Calculated properties

## decomposition of surface-bound MoHOF3 to surface-bound MoOF3 and hydrogen adatom on Mo(110)
r²SCAN+rVV10//rev-vdW-DF2 results
remark: the same calculation in rev-vdW-DF2 missed its lab check
reaction barrier measured from the adsorbed reactant: 0.23 eV

## single Cu_ad on Si(111) with all top-layer Si atoms singly Cl-terminated
transition-state theory on HSE06//r²SCAN+rVV10 with r²SCAN+rVV10's prefactor results
remark: the same calculation in r2SCAN+rVV10 missed its lab check on barriers; the program warned about an electronic state; may depend on the cell and k-mesh
hop frequency per pathway in the easiest direction at 25 °C: 4.3e+09 s⁻¹
hop frequency per pathway in the easiest direction at 100 °C: 1.4e+10 s⁻¹
hop frequency per pathway in the easiest direction at 250 °C: 5.7e+10 s⁻¹

## low-density a-InGaZnO4 model with ρ = 5.24 g·cm⁻³, O atom (neighbours Ga at 1.84 Å (which has 3 O), Zn at 1.88 Å (4 O), In at 2.15 Å (6 O), In at 2.61 Å (7 O); 2.95 Å from the defect) at an O vacancy (charge +1; the missing O was bonded to 1 In, 2 Ga and 1 Zn; nearest metals Ga at 1.8 Å, Ga at 1.9 Å, In at 2.7 Å, Zn at 2.9 Å and Zn at 3.7 Å)
LAK on r²SCAN geometries results
remark: a learned potential made the glass; this form is never the stable one in HSE06
atomic s spin population ρ_s in the PAW sphere: 0.005 electrons
p-projected spin density integrated over the atomic PAW sphere: 0.058 electrons

## fourth intermediate in the aqueous oxidation of the Ga-P bond of Ga(OH)2(H2O)-PH2 (a cluster model of GaP) by H2O2 with H3O⁺, 3 further explicit waters, etchant at 1 mol/L, its parts already together, multistep oxidation; at this point: with the bond whole and a new group other than water on the metal after the oxidant has split
B3LYP-D4/C-PCM results
length of the Ga–P bond to the leaving group: 2.408 Å

## HCOO adsorbed on Rh(111) precovered with 4.0 CH3C per nm², 1.01 nm² cell
rev-vdW-DF2 results
remark: this method missed its lab check on clean surfaces
formation energy E_f with respect to gaseous H2O, CH4 and H2: 1.13 eV
adsorption energy difference from the bare surface (positive if weaker): 0.00 eV

## monoclinic HfO2 (P21/c), Mn migration by the interstitial mechanism, path: the lowest for long-range travel along one line, charge +2
r2SCAN meta-GGA results
remark: a change of spin could lower the barrier; the supercell may bias an open shell's anisotropy; a doubtful electronic state; it may have changed its form; not checked against measurements
E_m at +2% biaxial (001) in-plane strain: 3.362 eV

## α-quartz silica, C–C defect pair (CO–CO), charge -1, spin 1/2, about C1 symmetry, nucleus: Si with 3 O at 1.63 to 1.66 Å and 1 C at 1.80 Å, 2.83 Å from the atom with the most spin
PBEsol on HSE06 geometries results
spin density integrated over the atom's Voronoi cell: 0.040 electrons

## alpha-phase Al2O3 with a clean exposed (0001) plane, ordered monolayer of the thiol C11H22S (R-SH → RS* + H*, R = undec-10-enyl, H* on a surface anion), 5.11 molecules per nm², 1 per cell
rev-vdW-DF2 results
remark: this kind of calculation missed its lab check; such tilts were far too large
chain tilt θ_t away from the perpendicular to the surface: 26 deg

## pristine ruthenium (0001) substrate, Si atom (bonded to 4 Cl) of intact adsorbed SiCl4, coverage 0.99 per nm²
r²SCAN+rVV10 results
remark: at best metastable, as a reacted form is lower
shortest Si–Cl bond length: 2.02 Å
longest Si–Cl bond: 2.04 Å
vertical offset Δz from the highest non-H atom of the pre-adsorption surface: 3.4 Å

## a-Si3N4 surface bearing 4.3 NH2 groups and 4.3 NH groups per nm², reaction [CHO2]* + MoCl5 → Cl* + [CHO2]MoCl4 at a full inhibitor layer of HCOOH (bound by HCOOH + NH2* → CHO2* + NH3; 4.3 per nm²), less one molecule per cell,, 1.16 nm² cell
HSE06-D3(BJ)//r²SCAN+rVV10 results
remark: not checked against measurements; its edge-sharing tetrahedra may be unusually reactive; one patch of a glass that a learned potential made; the separated products may be too high; the slab has a lower form
reaction energy to the fully separated products, referenced to the separated reactants: 0.21 eV

## LiIrGa2 (Fm-3m), r2SCAN structure
LAK + Boltzmann transport with a constant mean free path results
remark: the same calculation in r2SCAN missed its lab check
single-band carrier concentration at 295 K from the absolute value of the mean R_H: 11.1 ×10²² cm⁻³
Hall mobility per nanometre of carrier mean free path (T = 295 K): 0.666 cm2/V·s

## symmetrical tilt grain boundary (10-14)[1-210] in hcp zirconium
DFT (PBEsol) results
remark: the same calculation in r2SCAN missed its lab check; may depend on the cell's size; the boundary is a wide layer
interfacial energy of the grain boundary: 0.599 J/m2

## bare TiN(100) slab, reaction [C6H6N]* + MoO2Cl2 → Cl* + [C6H6N]MoO2Cl at a full inhibitor layer of aniline (bound by aniline → C6H6N* + ½ H2; 4.5 per nm²), 1.78 nm² cell
r²SCAN+rVV10 results
remark: not checked against measurements
reaction energy to the fully separated products, referenced to the separated reactants: -0.03 eV

## tetragonal (P42/nmc) Hf0.5Zr0.5O2 with N on 3.12% of the anion sites and compensating vacancies on 1.56% of the O sites, clamped to the polar phase's (001) plane at 0% biaxial strain, in its own lowest orientation, one quasi-random Hf16Zr16O61N2 cell
r²SCAN+rVV10 results
remark: the tetragonal cell is distorted, and is tetragonal only on average
mass density ρ: 8.215 g/cm^3
effective infrared-active mode frequency: 201 cm-1

## pristine aluminum (111) substrate, Cl atom (in Cl3Si; bonded to Si; one of 2 alike) of reacted SiCl4 (split into Cl3Si (on Al) and Cl (on Al)), coverage 0.91 per nm²
PBEsol ΔSCF on r²SCAN+rVV10 geometries results
remark: not checked against measurements; other products may be lower
ΔBE(Cl 2p3/2) vs. Cl bonded to Si in SiCl4(g) (adsorbate-free surface work function Φ added): -3.26 eV

## C(0001) (graphite), one impact of a neutral 48 eV Ar atom, incident along the normal, aimed at a point 0.1 Å from the middle of the widest gap between the top atoms, on a line that passes 1.32 Å from C at the top and 1.36 Å from C at the top, slab at 0 K, at the moment of the greatest force on the projectile
r²SCAN molecular dynamics results
remark: one trajectory, not a mean
force on the bombarding species: 36.1 eV/Å
r_NN(projectile–C): 1.77 Å
projectile depth coordinate measured from the host's highest atom (positive into the solid): -0.98 Å
kinetic energy of the projectile: 22.17 eV

## hydrogen interstitial close to the amorphous Al2O3/amorphous InGa3Zn2O8 interface, 2.4 Å into the amorphous Al2O3 from interface 2, bonded to 1 O at charge +1, bonded to 2 Al at charge -1
HSE06 hybrid DFT results
remark: one site in one model
net spin polarization N↑ − N↓ in charge state -1: 0.00 Bohr magnetons
minimum bond length at the H atom (H–Al bond), charge state -1: 1.707 Å
partial charge of the hydrogen atom from intrinsic atomic orbitals, charge state -1: -0.25 e

## diamond-cubic Ge (Fd-3m), P on Ge's site next to interstitial F, in its lowest form at each charge
HSE06 hybrid DFT results
change in defect formation energy at -1.5% volumetric strain under hydrostatic deformation, charge state 0: 19 meV
change in defect formation energy at +1.5% volumetric strain under hydrostatic deformation, charge state 0: -20 meV
formation energy relative to the unstrained crystal at -2% biaxial strain in the (001) plane, most stable orientation, defect charge 0: 30 meV
formation energy relative to the unstrained crystal at +2% biaxial strain in the (001) plane, most stable orientation, defect charge 0: -38 meV
change in defect formation energy at -1% strain under uniaxial stress along [110] for charge state 0, most favorable orientation: 5 meV
change in defect formation energy at +1% strain under uniaxial stress along [110] for charge state 0, most favorable orientation: -13 meV

## gaseous BH2(iPr)⁺, doublet, cation of: isopropylborane
ωB97X-D3(BJ) results
ZPE correction: 3.046 eV

## pristine C54-TiSi2(001), MoO2Cl2 adsorbed on a full inhibitor layer of butanethiol (bound by BuSH → C4H9S* + H*; 5.1 per nm²), 1.57 nm² cell
transition-state theory on r²SCAN+rVV10 results
remark: not checked against measurements; the slab has a lower form; with estimated vibrations
Arrhenius activation energy of molecular desorption at 400 °C: 0.54 eV
log10 of the prefactor of molecular desorption in s⁻¹ at 400 °C: 16.4
lg(k_des/s⁻¹), molecular desorption, T = 250 °C: 11.2
lg(k_des/s⁻¹), molecular desorption, T = 400 °C: 12.4
lg(k_des/s⁻¹), molecular desorption, T = 550 °C: 13.1

## hydroxylated monoclinic ZrO2(-111) with 4.5 bridging OH/nm², reaction O-H* + HfCl4 → O-HfCl3* + HCl (first ligand exchange), 1.33 nm² cell
transition-state theory on ωB97M-V//r²SCAN+rVV10 results
remark: r2SCAN+rVV10 missed its lab check on barriers; a more strongly bound state lies off this path; the products lie above the transition state
log₁₀ of the first-order rate constant for reaction from the adsorbed state, in s⁻¹, at 100 °C: -0.8
log₁₀ of the first-order rate constant for reaction from the adsorbed state, in s⁻¹, at 200 °C: 2.0
log₁₀ of the first-order rate constant for reaction from the adsorbed state, in s⁻¹, at 300 °C: 3.7
log₁₀ of the first-order rate constant for reaction from the adsorbed state, in s⁻¹, at 400 °C: 5.0

## bare cubic TaN(100), distorted, surface Ta atom (bonded to 5 N, and to O of the adsorbate; 0.5 Å below the adsorbate-free surface's top heavy atom; one of 2 alike) beside reacted acetylacetone (enol) (split into C5H7O (on Ta) and OH (on Ta)), coverage 0.65 per nm²
PBEsol ΔSCF on r²SCAN+rVV10 geometries results
remark: its lab check passed, but had no case like this; the thin slab distorts; the surface is metastable, as it has a lower form; the slab is probably too thin, so it may be 0.4 eV off; other products may be lower
Ta 4f7/2 CLS relative to the substrate component: 0.01 eV

## Nb2B3 (Cmcm), r2SCAN structure, axes c < a < b
PBEsol + Boltzmann transport with a constant mean free path results
remark: the same calculation in r2SCAN missed its lab check
low-field ordinary Hall constant at 295 K for a field applied along the a direction (positive if hole-like): -0.444 ×10⁻¹⁰ m³/C
low-field ordinary Hall constant at 295 K for a field applied along the b direction (positive if hole-like): -0.148 ×10⁻¹⁰ m³/C
ordinary part of the weak-field Hall coefficient at 295 K for H//c (R_H < 0 if electron-like): -0.826 ×10⁻¹⁰ m³/C
ordinary Hall effect (OHE) coefficient averaged over orientations at 295 K (weak field, negative for electrons): -0.472 ×10⁻¹⁰ m³/C

## wurtzite AlN with La on 16.7% of the cation sites, (0001) film at +2% biaxial strain, one quasi-random Al40La8N48 cell, uniform polarization reversal through the layered hexagonal structure
HSE06 on r²SCAN+rVV10 geometries results
calculated band gap (at the transition state): 3.2 eV